compound & method & remark & log10 of the doping limit in cm⁻³ \\
\hline
InP, doped with 10^18.4 cm⁻³ Mg, grown at 450 °C with anion share 0.7 & our DFT code (r²SCAN) & in holes, at the solubility limit & 17.94 \\
400 °C-annealed CdTe with a ZnTe content of 50% and phosphorus doping of 10^16.8 cm⁻³ (growth conditions: 750 °C, anion share 0.15, 10^0 bar hydrogen) & VASP (PBEsol with hybrid band edges) & in holes, at the solubility limit & 18.26 \\
GaSb, doped with 10^20.56 cm⁻³ Be, grown at 700 °C with anion share 0.6 & our DFT code (r²SCAN) & in holes, at the solubility limit & 20.46 \\
SnSe:Na ([Na] = 10^19.58 cm⁻³, growth temperature 520 °C, anion share 1) & VASP (PBEsol with hybrid band edges) & in holes, at the solubility limit & 20.10 \\
CuInSe₂ with 10^17.2 zinc dopant atoms per cubic centimetre, synthesized at 600 °C with the anion share set to 0.4 and the copper share to 0.8 & VASP (PBEsol with hybrid band edges) & in holes, at the solubility limit & 3.535 \\
Si:Ga (N_Ga = 10^19.6 cm⁻³, T_growth = 1200 °C) & VASP (PBEsol with hybrid band edges) & in holes, at the solubility limit & 20.04 \\
4H-SiC, doped with 10^20.6 cm⁻³ Ga, grown at 2200 °C with anion share 0.8 & VASP (PBEsol with hybrid band edges) & in holes, at the solubility limit & 15.70 \\
CuAlO₂–CuGaO₂ alloy (50% CuGaO₂) doped with Mg to 10^20.7 cm⁻³, grown at 700 °C, anion share 0.6, copper share 1 and a hydrogen partial pressure of 10^−2 bar, with a post-growth anneal at 600 °C & our DFT code (r²SCAN) & hydrogen from H2 or its compound with the anion, whichever gives it the lower chemical potential; in holes, at the solubility limit & 20.98 \\
GaSb:Cd ([Cd] = 10^20 cm⁻³, growth temperature 400 °C, anion share 0.65) & VASP (PBEsol) & in holes, at the solubility limit & 20.06 \\
GaAs:Be ([Be] = 10^17 cm⁻³, growth temperature 1000 °C, anion share 0.6) & VASP (PBEsol with hybrid band edges) & in holes, at the solubility limit & 20.31 \\
GaSb:Zn ([Zn] = 10^19 cm⁻³, growth temperature 700 °C, anion share 0) & VASP (PBEsol with hybrid band edges) & in holes, at the solubility limit & 20.13 \\
MoS₂:Nb ([Nb] = 10^19.78 cm⁻³, growth temperature 400 °C, anion share 0.3) & our DFT code (r²SCAN) & in holes, at the solubility limit & 19.37 \\